Computed values

α-PdCl2(110) surface, reaction Pd(PEt3)* + 2 Cl* → Pd vacancy + PdCl2(PEt3)(g) at a top Pd atom (originally bonded to 4 Cl), A = 1.55 nm² per surface cell by RPBE//r2SCAN+rVV10 (remark: not checked against measurements) -> E_des(etch product) 0.47 eV
fluorine-terminated m-HfO2(-111) with a F surface density of 18.3 nm⁻², reaction HfCl4* → Hf vacancy + HfCl4(g) at a top Hf atom (originally bonded to 6 F; already out on the surface, 6.3 Å from its lattice site), reconstructed surface, 1.31 nm² cell by r2SCAN+rVV10 (remark: not checked against measurements; a state may be metastable; includes a rearrangement of the surface; the surface has many rebuilt forms, and lower ones may exist; the surface is metastable, as it has a lower form) -> E_des(etch product) 2.16 eV
bare NiO(100), reaction Ni(tfac)2* + 2 H* (on O) → Ni vacancy holding 2 H + Ni(tfac)2(g) (tfac = trifluoroacetylacetonate) at a top Ni atom (originally bonded to 5 O), 1.38 nm² cell by ωB97M-V//r2SCAN+rVV10 (remark: not checked against measurements; another spin state is close in energy; crowded by its periodic images) -> E_des(etch product) 3.42 eV